| Crystal | Case | Functional | Remark | Result |
|---|---|---|---|---|
| aqueous-phase acidic hydrolysis of the silicon–nitrogen bond by H3O⁺ in silicon nitride modeled as the Si(OH)3-NHSiH3 cluster | associative attack at 1 molar etchant, with 3 more water molecules included explicitly | r²SCAN-D4/SMD//B3LYP-D4 | this method missed its lab check | Gibbs energy of the reactant complex relative to the separated reactants (25 °C) 21.3 kJ/mol; Gibbs energy of the first transition state relative to the separated reactants (Si-O forms, 25 °C) 37.5 kJ/mol; Gibbs energy of the first intermediate relative to the separated reactants (adduct, 25 °C) 21.2 kJ/mol; Gibbs energy of the second intermediate relative to the separated reactants (adduct, 25 °C) 30.2 kJ/mol; Gibbs energy of the third transition state relative to the separated reactants (Si-N breaks, 25 °C) 36.9 kJ/mol; Gibbs energy of the product complex relative to the separated reactants (25 °C) -31.4 kJ/mol |
| aqueous Si(OSiH3)2Cl-OSiH3 + HF2⁻ reaction (Si–O cleavage, SiO2 cluster model) | associative attack at 1 molar etchant, with 3 more water molecules included explicitly | PBE0-D3(BJ)/SMD//B3LYP-D4 | this method missed its lab check | Gibbs energy of the reactant complex relative to the separated reactants (25 °C) 38.1 kJ/mol; Gibbs energy of the first transition state relative to the separated reactants (Si-F forms, 25 °C) 49.9 kJ/mol; Gibbs energy of the first intermediate relative to the separated reactants (adduct, 25 °C) 25.6 kJ/mol; Gibbs energy of the second intermediate relative to the separated reactants (adduct, 25 °C) 42.9 kJ/mol; Gibbs energy of the third transition state relative to the separated reactants (Si-O breaks, 25 °C) 57.2 kJ/mol; Gibbs energy of the product complex relative to the separated reactants (25 °C) 4.3 kJ/mol |
| wet-etch step in which HF in water breaks the Si-Ge bond of the SiGe cluster model Si(GeH3)(OH)2-GeH3 | associative attack at 1 molar etchant, with 3 more water molecules included explicitly | ωB97M-V/SMD//B3LYP-D4 | this method missed its lab check | Gibbs energy of the reactant complex relative to the separated reactants (25 °C) 23.0 kJ/mol; Gibbs energy of the first transition state relative to the separated reactants (Si-F forms and 2 H transfers, 25 °C) 53.7 kJ/mol; Gibbs energy of the first intermediate relative to the separated reactants (adduct, 25 °C) 45.9 kJ/mol; Gibbs energy of the second intermediate relative to the separated reactants (with the bond broken and a new group on the center, 25 °C) 36.5 kJ/mol; Gibbs energy of the product complex relative to the separated reactants (25 °C) -99.4 kJ/mol |
| Zn-O cleavage step in wet etching of In, Ga, Zn or Sn oxide (e.g. IGZO or ITO) with aqueous HCl (cluster model Zn(OH)(H2O)2-OGa(OH)2(H2O)) | 3 additional explicit water molecules, 1 M preassociated etchant, incoming ligand binds to the metal first | LC-ωPBE-D3(BJ)/SMD//B3LYP-D4 | this method missed its lab check; includes the metal's uptake of water; the metal may hold too few waters; forms with a further bridge, which can be much lower, were left out | Gibbs energy of the reactant complex relative to the separated reactants (25 °C) -59.2 kJ/mol; Gibbs energy of the first transition state relative to the separated reactants (Zn-Cl forms, 25 °C) -45.6 kJ/mol; Gibbs energy of the intermediate relative to the separated reactants (with the bond whole and a new group other than water on the metal, 25 °C) -79.5 kJ/mol; Gibbs energy of the second transition state relative to the separated reactants (Zn-O breaks, 25 °C) -51.6 kJ/mol; Gibbs energy of the product complex relative to the separated reactants (25 °C) -71.2 kJ/mol |
| Si-Si bond-breaking attack of OH⁻(aq) on the SiH(SiH3)2-SiH3 cluster model of silicon | associative attack at 1 molar etchant, with 3 more water molecules included explicitly | PBE0-D3(BJ)/SMD//B3LYP-D4 | this method missed its lab check | Gibbs energy of the reactant complex relative to the separated reactants (25 °C) 34.2 kJ/mol; Gibbs energy of the first transition state relative to the separated reactants (Si-O forms, 25 °C) 57.3 kJ/mol; Gibbs energy of the first intermediate relative to the separated reactants (adduct, 25 °C) 40.3 kJ/mol; Gibbs energy of the second transition state relative to the separated reactants (Si-Si breaks, 25 °C) 69.3 kJ/mol; Gibbs energy of the second intermediate relative to the separated reactants (with the bond broken and a new group on the center, 25 °C) 53.9 kJ/mol; Gibbs energy of the third transition state relative to the separated reactants (H transfer, 25 °C) 52.6 kJ/mol |
| the aqueous cleavage of the Si-O bond of Si(OH)2F-OSiH3 (a cluster model of SiO2) by NH2O⁻ | 3 further explicit waters, etchant at 1 mol/L, associative path | r²SCAN-D4/SMD//B3LYP-D4 | this method missed its lab check | Gibbs energy of the reactant complex relative to the separated reactants (25 °C) -43.6 kJ/mol; Gibbs energy of the first transition state relative to the separated reactants (Si-O forms, 25 °C) -7.1 kJ/mol; Gibbs energy of the intermediate relative to the separated reactants (adduct, 25 °C) -30.6 kJ/mol; Gibbs energy of the second transition state relative to the separated reactants (Si-O breaks, 25 °C) 19.1 kJ/mol; Gibbs energy of the product complex relative to the separated reactants (25 °C) -25.6 kJ/mol |
| the aqueous cleavage of the Si-N bond of SiH-NH at a corner of the cage Si4(NH)6, whose other corners bear H (a cluster model of silicon nitride) by HF2⁻ | 3 further explicit waters, etchant at 1 mol/L, associative path | LC-ωPBE-D3(BJ)/SMD//B3LYP-D4 | this method missed its lab check | Gibbs energy of the reactant complex relative to the separated reactants (25 °C) 21.3 kJ/mol; Gibbs energy of the first transition state relative to the separated reactants (Si-F forms, 25 °C) 31.3 kJ/mol; Gibbs energy of the intermediate relative to the separated reactants (adduct, 25 °C) -23.0 kJ/mol; Gibbs energy of the product complex relative to the separated reactants (25 °C) -84.6 kJ/mol |
| the aqueous cleavage of the Al-O bond of AlF2(H2O)-OAl(OH)2(H2O) (a cluster model of Al2O3) by F⁻ | 3 further explicit waters, etchant at 1 mol/L, a path on which the metal first binds the new group | r²SCAN-D4/SMD//B3LYP-D4 | this method missed its lab check; includes the metal's uptake of water; the metal may hold too few waters; forms with a further bridge, which can be much lower, were left out | Gibbs energy of the reactant complex relative to the separated reactants (25 °C) -26.4 kJ/mol; Gibbs energy of the first transition state relative to the separated reactants (Al-F forms and H transfer, 25 °C) 1.8 kJ/mol; Gibbs energy of the intermediate relative to the separated reactants (with the bond whole and a new group other than water on the metal, 25 °C) -59.7 kJ/mol; Gibbs energy of the second transition state relative to the separated reactants (Al-O breaks, 25 °C) -27.6 kJ/mol; Gibbs energy of the product complex relative to the separated reactants (25 °C) -41.8 kJ/mol |